Simulation summary

Q: What does PBE0@PBE give for triclinic Mg4SiGe3N8 (P1, No. 1)?
A: The calculated VBM–CBM gap is 5.41 eV.

Q: What does DFT (PBEsol) give for a neutral Cd vacancy in CdO (Imm2) (under -1% of biaxial strain in the (110) plane, 32-atom cell) (remark: doubtful: the moment doesn't fit the electron count, so bands are partly filled on this k-mesh)?
A: The total magnetic moment per cell is 1.733 μB and the highest spin moment of any atom is 0.209 μB.

Q: What does DFT-LDA give for V_Zn (q = 0) (site 4 of 4) in trigonal ordered ZnS0.75Se0.25 (P3m1, No. 156) (32-atom cell)?
A: The average outward displacement of the defect's nearest neighbors is -0.074 Å and the displacement d_max of the most displaced host atom is 0.151 Å.

Task: estimate the DFT (PBEsol) result for Pb_i (q = 0) in rhombohedral BaPbSSe (R3m, No. 160) (28-atom cell).
Answer: calculated maximum gap around the Fermi energy 0.585 eV and calculated energy gap between occupied and unoccupied states 0.503 eV

Q: What does DFT (PBEsol) give for a neutral Ag vacancy (site 2 of 8) in AuAg2 (Cm) (36-atom cell, Au-rich)?
A: The E_f is 0.85 eV.

Q: What does HSE06 hybrid DFT give for the (001) surface plane of rutile hafnia (8.0 Å film)?
A: The calculated Eg (direct) is 4.629 eV.
Measurements on bulk HfO2 (phase not stated) find a smallest direct gap of 5.9 eV.

Task: estimate the rev-vdW-DF2 result for a freestanding sheet of orthorhombic CoSBr (Pmmn, No. 59) (2 layers).
Answer: E_vac − EF 5.89 eV

Q: What does PBE+D3(BJ) give for trigonal ordered WS1.5Se0.5 (P3m1, No. 156)?
A: The lattice parameter a is 3.184 Å and the c lattice constant is 24.59 Å.